DFT results

formula & case & theory & remark & result \\
\hline
free-standing Hf$_{0.5}$Zr$_{0.5}$O$_{2}$ slab (parent phase: polar orthorhombic Pca21, orientation: (010), cation layers: 6) & peroxo species formed by adding 2 O to each surface of a 27 Å² cell, c-axis polarization, Hf and Zr occupying alternate cation planes & r²SCAN+rVV10 & not checked against measurements & effective coordination number CN_eff for cation plane 1, starting from the termination with the higher vacuum level 6.5; effective coordination number CN_eff for cation plane 2, starting from the termination with the higher vacuum level 6.7; effective coordination number CN_eff for cation plane 3, starting from the termination with the higher vacuum level 6.8; effective coordination number CN_eff for cation plane 4, starting from the termination with the higher vacuum level 6.7; effective coordination number CN_eff for cation plane 5, starting from the termination with the higher vacuum level 6.4; effective coordination number CN_eff for cation plane 6, starting from the termination with the higher vacuum level 7.3 \\
substrate-free GeO$_{2}$ film (tetragonal rutile, P42/mnm) with (101) orientation and 6 layers of cations & 2×1 slab, coverage of 5 HF per 46 Å² on each face & r²SCAN+rVV10 & not checked against measurements; some molecules are loosely bound and turn easily; sensitive to the arrangement of H & effective coordination number CN_eff for cation plane 1, starting from the termination with the higher vacuum level 5.9; effective coordination number CN_eff for cation plane 2, starting from the termination with the higher vacuum level 6.0; effective coordination number CN_eff for cation plane 3, starting from the termination with the higher vacuum level 6.0; effective coordination number CN_eff for cation plane 4, starting from the termination with the higher vacuum level 6.0; effective coordination number CN_eff for cation plane 5, starting from the termination with the higher vacuum level 6.0; effective coordination number CN_eff for cation plane 6, starting from the termination with the higher vacuum level 5.8 \\
unsupported (10-10)-oriented slab of 8 cation layers from the P-3m1 hexagonal polymorph of La$_{2}$O$_{3}$ & indexed with a = 3.9 Å, b = 3.9 Å, c = 6.1 Å, no adsorbates & r²SCAN+rVV10 & not checked against measurements & effective coordination number CN_eff for cation plane 1, starting from the termination with the higher vacuum level 4.6; effective coordination number CN_eff for cation plane 2, starting from the termination with the higher vacuum level 6.0; effective coordination number CN_eff for cation plane 3, starting from the termination with the higher vacuum level 5.8; effective coordination number CN_eff for cation plane 4, starting from the termination with the higher vacuum level 6.0; effective coordination number CN_eff for cation plane 5, starting from the termination with the higher vacuum level 6.0; effective coordination number CN_eff for cation plane 6, starting from the termination with the higher vacuum level 5.8 \\
unsupported 2-cation-layer HfO$_{2}$ (110) slab cleaved from the tetragonal P42/nmc phase & indices referred to a 3.6 × 3.6 × 5.2 Å cell, in-plane lattice parameters optimized, as-cut areas used, clean surfaces & r²SCAN+rVV10 & not checked against measurements; the film left that phase as it relaxed, and what it became depends on the search & eff. coordination no., cation layer 1 from the surface, avg. of both faces 4.9 \\